At the DFT-LDA level, Al on the B site (Al_B) in MnB2TiO6 in R-3, rhombohedral (12.5% Al substitution) shows a cell spin magnetic moment of 20 Bohr magnetons and a maximum local spin moment of 4.417 Bohr magnetons.
According to GGA-PBEsol, N on the O site (N_O) (next to 4 Gd) in MoGd6O12 in R-3, rhombohedral (8.33% N substitution) (remark: doubtful) has a cell spin magnetic moment of 41 Bohr magnetons and a maximum local spin moment of 6.829 Bohr magnetons.
At the GGA-PBEsol level, Ca5SrSe6 in C2/m, monoclinic shows an incompressibility of 51 GPa.
According to vdW-DF2, Ga2PdY(010) surface in Cmcm, orthorhombic (15.0 Å slab) has a calculated energy band gap of 0.00 eV.
According to r2SCAN meta-GGA, SnNiO3 in R3c, rhombohedral has a calculated largest gap near EF of 1.406 eV and a calculated highest occupied to lowest unoccupied eigenvalue gap of 1.406 eV.
At the MS-PBEl level, Ga2Mg6N(111) surface in Fm-3m, cubic (19.8 Å slab) shows a WF of 3.81 eV.
According to r2SCAN meta-GGA, GaBaGe in P-6m2, hexagonal has a calculated density of 5.576 g/cm³ and an average distance from each atom to its closest neighbor of 2.861 Å.
At the GGA-PBEsol level, Pb3SSe2 in C2/c, monoclinic (remark: without LO-TO splitting) shows an ω_max(Γ) of 184 1/cm.
At the HSE06 hybrid DFT level, Sn2SrCs2S4(100) surface in C2/m, monoclinic (7.9 Å slab) shows an ionization energy of 5.08 eV.
At the HSE06 hybrid DFT level, the (10-11) surface of CeTi2O6 in P-31m (13.0 Å film) shows an average distance from each atom to its closest neighbor of 1.907 Å, an extent of the slab's atomic coordinates along the surface normal of 12.05 Å and a shortest interatomic contact of 1.777 Å.
At the HSE06 hybrid DFT level, In3Rh2Hf3 in P31m, trigonal shows a DOS near EF (about ±0.4 eV) of 0.338 states/eV per atom.
According to GGA-PBEsol, Sc4CNO2 in I4/mmm, tetragonal has a volume per atom of 11.2 A^3/atom.